A surface Ge atom (bonded to 3 Ge, and to O of the adsorbate; 0.6 Å below the adsorbate-free surface's top heavy atom) beside intact adsorbed iPrOH on clean Ge(100)-p(2×2) with buckled dimers (adsorbate coverage of 0.78 per nm²) was studied in r²SCAN+rVV10, where its lower end of the Ge–Ge bond-length range equals 2.47 angstrom, its longest Ge-Ge bond distance equals 2.56 angstrom and its interatomic distance of the Ge-O bond (substrate to adsorbate) equals 2.12 angstrom.